Q: What does r²SCAN ΔSCF on r²SCAN+rVV10 geometries give for a C atom (in CH3In; bonded to 3 H and In) of the adsorbed product of the step O-H* + O-InMe2* → (O)2InMe* + CH4 (earlier: InMe3 binds at O-H and loses Me as CH4) on hydroxylated α-Al$_{2}$O$_{3}$(0001) slab carrying 15.3 bridging OH groups per square nanometer of surface (surface coverage 0.73 nm⁻²) (remark: not checked against measurements; the product may have lower forms)?
A: The core-level C 1s binding-energy shift (relative to C bonded to 3 H and In in gaseous InMe3) is -0.79 eV, the initial-state part of the C 1s shift (relative to C bonded to 3 H and In in gaseous InMe3) is -0.05 eV and the final-state (screening) part of the C 1s shift (relative to C bonded to 3 H and In in gaseous InMe3) is -0.74 eV.